First-principles data

- YbGeBr4 (P2/m): r2SCAN+rVV10 shortest Ge–Br distance 2.83 Å, shortest Yb–Br distance 2.86 Å
- AgIn(SeO4)2 (C2/m, #12): r²SCAN electron DOS mass mde 0.42 m_0, effective DOS Nc (T = 300 K) 6.8e+18 cm^-3, ΔE to next CB 2.12 eV, mh 6.0 m_0, hole density-of-states effective mass 13 m_0, effective density of states for holes at room temperature 1.2e+21 cm^-3
- Ca13Nb3Si8O36 (P1): r²SCAN energy above the convex hull 12 meV per atom, crystal binding energy relative to isolated atoms 6.35 eV per atom, ρ_calc 3.41 g/cm^3
- SrMg2GeSi (I4mm, #107): r²SCAN Sr 4d contribution to N(EF) in states per eV per Sr atom 0.25, Ge 4s contribution to N(EF) in states per eV per Ge atom 0.040, Ge 4p contribution to N(EF) in states per eV per Ge atom 0.27, Si 3p contribution to N(EF) in states per eV per Si atom 0.26